First-principles data

Formula; System; Method; Result
first transition state of In-N bond breaking in the wet etching of InN by aqueous HF2⁻ (cluster model In(OH)F(H2O)-NHIn(OH)2(H2O)); "3 further explicit waters, etchant at 1 mol/L, a path on which the metal first binds the new group; at this point: In-F forms and In-O breaks"; B3LYP-D4/C-PCM; "length of the In–N bond to the leaving group 2.179 Å; modulus of the imaginary frequency ωi 99 cm⁻¹; length of the partially formed In-F bond 2.554 Å; ∠(forming bond, bond to LG) 81 deg"
InF2(H2O)–NHIn(OH)2(H2O) molecule in water; prior to attack on the bond marked by the dash; B3LYP-D4/C-PCM; length of the In–N bond to the leaving group 2.150 Å